DFT results

AgRuV₂ (space group Cmmm, no. 65) / DFT (r2SCAN) / average volume per atom: 14.4 Å^3/atom
CrSi3 (space group C2/m) / DFT (r2SCAN) / average volume per atom: 13.6 Å^3/atom